Calculated properties

compound; symmetry; system; functional; volume [A^3/atom]
Ca4Sn2S3O5; Pm; +1% biaxial strain in the (001) plane; PET-OMat-S+D3(BJ) (machine-learned potential); 18